Task: estimate the r2SCAN meta-GGA result for the (100) surface of tetragonal Ga2AgRh2 (No. 127) (slab thickness = 7.1 Å).
Answer: work function 4.5 eV

Q: What does r2SCAN meta-GGA give for tetragonal Sn2Ba3 (No. 96)?
A: The volume is 40 Å³/atom.

Task: estimate the DFT (PBEsol) result for the (110) surface of NaO (Cmce) (4.3 Å film).
Answer: calculated smallest direct gap 1.830 eV

Q: What does HSE06 hybrid DFT give for the (100) surface of Sr2MgBi2 (Cmc21) (7.3 Å film)?
A: The surface energy is 0.7 J/m2.

Q: What does r2SCAN+rVV10 give for a Ti_Cu center in cubic Cu3N (cuprous nitride) (No. 221) (substitution level 1/24) (remark: doubtful: the moment doesn't fit the electron count, so bands are partly filled on this k-mesh)?
A: The net spin moment of the cell is 1.599 μB and the largest spin moment on one atom is 0.770 μB.

Task: estimate the SevenNet-0 (machine-learned potential) result for rhombohedral Cu3Co3W2 (No. 155).
Answer: shear modulus (Hill average) 36.77 GPa, Young's modulus (Hill average) 103.7 GPa, elastic constant C11 226.8 GPa, elastic constant C12 160.8 GPa, elastic constant C13 169.8 GPa and elastic constant C33 290.3 GPa

Q: What does r2SCAN meta-GGA give for Ge substituting for Si in LaAuZn2Si (C2) (1 in 5)?
A: The lattice constant a is 6.057 Å, the lattice constant b is 10.61 Å, the lattice constant c is 4.268 Å, the mean distance from the doped site to its 5 nearest neighbours is 2.600 Å and the change in volume per atom is 0.581 %.

Q: What does DFT (PBEsol) give for a v_Ga^× center (site 2 of 3) in monoclinic Ga3BN2As2 (No. 8) (32-atom cell, chemical potentials of the pure elements)?
A: The formation energy is 2.3 eV.

Q: What does HSE06 hybrid DFT give for the (11-20) surface of trigonal ordered Ga0.75Al0.25P0.5Sb0.5 (No. 156) (slab thickness = 4.1 Å) (remark: doubtful: it includes the strain energy of another functional's geometry)?
A: The surface energy is 0.4 J/m2.

Task: estimate the HSE06 hybrid DFT result for AuHg2InS4 (Pmn21).
Answer: density 6.800 g/cm³, mean distance to the nearest neighbour 2.429 Å, lattice constant a 8.499 Å, lattice constant b 7.148 Å, lattice constant c 6.763 Å and mean distance from Au to its 4 nearest neighbours 2.721 Å

Task: estimate the r2SCAN+D3(BJ) result for ScPdAuZn (F-43m).
Answer: density of states within about 0.2 eV of the Fermi level 0.438 states/eV per atom and mean Fermi velocity 7.420 10⁵ m/s

Task: estimate the r2SCAN+D3(BJ) result for a 2D slab of triclinic PdTi2S6 (No. 2) (number of layers: 1).
Answer: ionization potential 5.8 eV

Q: What does r2SCAN meta-GGA give for the (100) surface of tetragonal NiRh (No. 141) (slab thickness = 3.6 Å) (remark: doubtful)?
A: The work function is 4.8 eV.

Q: What does r2SCAN meta-GGA give for the (100) surface of NbFeNiGa (I-4m2) (3.8 Å film)?
A: The mean distance to the nearest neighbour is 2.408 Å, the distance between the film's outermost nuclei is 2.210 Å and the shortest distance between two atoms is 2.371 Å.

Task: estimate the r2SCAN meta-GGA result for a Zn_Co center in Heusler Co2MnSi (No. 225) (substitution level 1/16).
Answer: lattice constant a 5.611 Å, mean distance from the doped site to its 8 nearest neighbours 2.479 Å and change in volume per atom 1.394 %

Q: What does TM give for hexagonal Ir3Ca5O12 (No. 189)?
A: The density of states within about 0.4 eV of the Fermi level is 0.534 states/eV per atom.